Simulation summary

We ran LAK on r2SCAN geometries on an H atom (neighbours In at 1.84 Å (which has 5 O), In at 2.20 Å (3 O); nearest O at 2.62 and 2.73 Å) at an O vacancy holding two H (charge 0; as two H on metals; the missing O was bonded to 4 In; nearest metals In at 2.0 Å, In at 2.1 Å, In at 2.9 Å, In at 3.2 Å and In at 3.6 Å) in amorphous In2O3 (remark: such values missed their lab check, which had only other elements; a learned potential made the glass; the structure isn't a minimum in HSE06) and found that its NQCC C_Q for ²H is 0.047 MHz and its quadrupolar asymmetry parameter η_Q is 0.27. We ran LAK on r2SCAN geometries on an H atom (of a hydroxyl; nearest O at 1.005 and 1.65 Å; its O has Ga at 1.86 Å (which has 4 O), Zn at 1.91 Å (4 O)) at interstitial H (charge +1; as a hydroxyl; nearest metals Zn at 2.4 Å, Ga at 2.5 Å, Zn at 2.6 Å, Zn at 2.8 Å and Zn at 2.9 Å) in In-Ga-Zn oxide (amorphous, 1:3:6 metal atomic ratio) (remark: such values missed their lab check, which had only other elements; a learned potential made the glass) and found that its NQCC C_Q for ²H is 0.179 MHz and its quadrupolar asymmetry parameter η_Q is 0.11. We ran HSE06 on r2SCAN geometries on an H atom (neighbours In at 1.76 Å (which has 5 O), In at 2.22 Å (6 O); nearest O at 2.16 and 2.41 Å) at interstitial H (charge -1; as H on metal; nearest metals In at 1.8 Å, In at 2.2 Å, Ga at 2.3 Å, In at 2.6 Å and Ga at 3.5 Å) in a-In-Ga-O (cation ratio In:Ga = 2:1) (remark: such values missed their lab check, which had only other elements; a learned potential made the glass; usually not the lowest form at this charge) and found that its NQCC C_Q for ²H is 0.051 MHz and its quadrupolar asymmetry parameter η_Q is 0.34. When an H atom (neighbours Zn at 1.70 Å (which has 3 O), In at 1.78 Å (4 O); nearest O at 2.50 and 2.57 Å) at interstitial H (charge -1; as H on metal; nearest metals Zn at 1.7 Å, In at 1.8 Å, Ga at 2.5 Å, Zn at 3.3 Å and Zn at 3.3 Å) in a-InGaZnO4 cooled at a rate of 270 × 10¹² K/s is calculated with DFT-r2SCAN (remark: such values missed their lab check, which had only other elements; a learned potential made the glass; usually not the lowest form at this charge), the NQCC C_Q for ²H is 0.080 MHz and the quadrupolar asymmetry parameter η_Q is 0.15. We ran HSE06 on r2SCAN geometries on an H atom (neighbours Zn at 1.63 Å (which has 3 O), Zn at 1.78 Å (2 O); nearest O at 2.78 and 2.92 Å) at an O vacancy holding one H (charge -1; as H on metal; the missing O was bonded to 4 Zn; nearest metals Zn at 1.8 Å, Zn at 1.9 Å, Zn at 2.2 Å, Zn at 2.8 Å and Zn at 3.4 Å) in a-In-Zn-O (cation ratio In:Zn = 1:5) (remark: such values missed their lab check, which had only other elements; a learned potential made the glass; it may ionize in a larger cell; metals trap two of the electrons, and in HSE06 such forms are almost never as stable as charge +1) and found that its NQCC C_Q for ²H is 0.069 MHz and its quadrupolar asymmetry parameter η_Q is 0.25. We ran HSE06 on r2SCAN geometries on an H atom (of a hydroxyl; nearest O at 0.971 and 1.96 Å; its O has In at 2.20 Å (which has 5 O), In at 2.22 Å (6 O), In at 2.25 Å (5 O)) at interstitial H (charge -1; as a hydroxyl; nearest metals In at 2.4 Å, In at 2.5 Å, In at 2.5 Å, In at 2.6 Å and In at 3.1 Å) in amorphous In-Ga-Zn oxide (In:Ga:Zn = 10:1:1) (remark: such values missed their lab check, which had only other elements; a learned potential made the glass; it may ionize in a larger cell; metals trap two of the electrons, and in HSE06 such forms are almost never as stable as charge +1; includes a lasting rearrangement of the glass) and found that its NQCC C_Q for ²H is 0.278 MHz and its quadrupolar asymmetry parameter η_Q is 0.04. We ran HSE06 on r2SCAN geometries on an H atom (neighbours Ga at 1.58 Å (which has 3 O), Ga at 2.06 Å (5 O); nearest O at 2.42 and 2.62 Å) at an O vacancy holding one H (charge +1; as H on metal; the missing O was bonded to 3 Ga; nearest metals Ga at 1.8 Å, Ga at 2.0 Å, Ga at 2.0 Å, Zn at 3.2 Å and Ga at 3.4 Å) in a-Ga-Zn-O (cation ratio Ga:Zn = 5:1) (remark: such values missed their lab check, which had only other elements; a learned potential made the glass; includes a lasting rearrangement of the glass) and found that its NQCC C_Q for ²H is 0.081 MHz and its quadrupolar asymmetry parameter η_Q is 0.25. When an H atom (neighbours Zn at 1.72 Å (which has 3 O), Zn at 1.83 Å (4 O); nearest O at 2.46 and 2.48 Å) at interstitial H (charge -1; as H on metal; nearest metals Zn at 1.7 Å, Zn at 1.8 Å, Zn at 2.5 Å, Zn at 2.6 Å and Zn at 3.0 Å) in a-In-Zn-O (cation ratio In:Zn = 1:3) is calculated with HSE06 on r2SCAN geometries (remark: such values missed their lab check, which had only other elements; a learned potential made the glass; usually not the lowest form at this charge; includes a lasting rearrangement of the glass; the sign means little, as η is near 1), the NQCC C_Q for ²H is -0.027 MHz and the quadrupolar asymmetry parameter η_Q is 0.90. When an H atom (of a hydroxyl; nearest O at 0.980 and 2.06 Å; its O has In at 2.16 Å (which has 5 O), In at 2.22 Å (6 O)) at interstitial H (charge +1; as a hydroxyl; nearest metals Zn at 2.5 Å, In at 2.6 Å, In at 2.7 Å, In at 2.9 Å and In at 3.2 Å) in In-Ga-Zn oxide (amorphous, 2:1:1 metal atomic ratio) is calculated with DFT-r2SCAN (remark: such values missed their lab check, which had only other elements; a learned potential made the glass), the NQCC C_Q for ²H is 0.256 MHz and the quadrupolar asymmetry parameter η_Q is 0.03. When an H atom (neighbours In at 1.87 Å (which has 4 O), Zn at 2.18 Å (3 O), In at 2.30 Å (5 O); nearest O at 2.73 and 2.73 Å) at an O vacancy holding one H (charge +1; as H on metal; the missing O was bonded to 3 In and 1 Zn; nearest metals In at 2.0 Å, In at 2.2 Å, Zn at 2.3 Å, In at 2.4 Å and Zn at 3.2 Å) in amorphous In-Ga-Zn oxide (In:Ga:Zn = 4:1:1) is calculated with DFT-r2SCAN (remark: such values missed their lab check, which had only other elements; a learned potential made the glass), the NQCC C_Q for ²H is 0.036 MHz and the quadrupolar asymmetry parameter η_Q is 0.36. When an H atom (of a hydroxyl; nearest O at 0.979 and 1.97 Å; its O has In at 2.13 Å (which has 5 O), In at 2.26 Å (6 O), In at 2.56 Å (6 O)) at interstitial H (charge -1; as a hydroxyl; nearest metals In at 2.7 Å, In at 2.7 Å, Ga at 2.9 Å, In at 3.0 Å and In at 3.0 Å) in amorphous In-Ga oxide (In:Ga = 1:1) is calculated with LAK on r2SCAN geometries (remark: such values missed their lab check, which had only other elements; a learned potential made the glass; metals trap two of the electrons, and in HSE06 such forms are almost never as stable as charge +1), the NQCC C_Q for ²H is 0.253 MHz and the quadrupolar asymmetry parameter η_Q is 0.04. When an H atom (of a hydroxyl; nearest O at 0.981 and 1.93 Å; its O has In at 2.23 Å (which has 6 O), Zn at 2.29 Å (4 O), In at 2.34 Å (6 O)) at interstitial H (charge -1; as a hydroxyl; nearest metals In at 2.6 Å, In at 2.7 Å, In at 2.7 Å, Zn at 2.8 Å and Ga at 2.9 Å) in In-Ga-Zn oxide (amorphous, 5:1:6 metal atomic ratio) is calculated with LAK on r2SCAN geometries (remark: such values missed their lab check, which had only other elements; a learned potential made the glass; metals trap two of the electrons, and in HSE06 such forms are almost never as stable as charge +1; includes a lasting rearrangement of the glass), the NQCC C_Q for ²H is 0.247 MHz and the quadrupolar asymmetry parameter η_Q is 0.05.